interstitial C near the interface of SiO<sub>2</sub> with the polar 4H-SiC faces, (0001) and (000-1), 2.4 Å into the 4H-SiC from interface 2, the C face, (000-1), of 4H-SiC against SiO2, bonded to 2 C at charge +2, bonded to 2 C + 2 Si at charge -2
functional: HISS
remark: one site in one model; the same calculation in HSE06 missed its lab check
position of the +2/+1 charge transition level relative to the valence-band maximum of 4H-SiC: 1.32 eV
position of the +1/0 charge transition level relative to the valence-band maximum of 4H-SiC: 1.64 eV
position of the 0/-1 charge transition level relative to the valence-band maximum of 4H-SiC: 3.18 eV